- monoclinic HfO$_2$, $\mathrm{V_{O}}$-$\mathrm{V_{O}}$ associate: HSE06 binding energy (positive if they attract) (v_O(+2) + v_O(+2) → v_O–v_O(+4)) -0.88 eV, binding energy (positive if they attract) (v_O(+1) + v_O(+2) → v_O–v_O(+3)) -0.40 eV, binding energy (positive if they attract) (v_O(+1) + v_O(+1) → v_O–v_O(+2)) -0.23 eV, binding energy (positive if they attract) (v_O(0) + v_O(+1) → v_O–v_O(+1)) 0.17 eV, binding energy (positive if they attract) (v_O(0) + v_O(0) → v_O–v_O(0)) 0.07 eV, binding energy (positive if they attract) (v_O(-1) + v_O(0) → v_O–v_O(-1)) 0.48 eV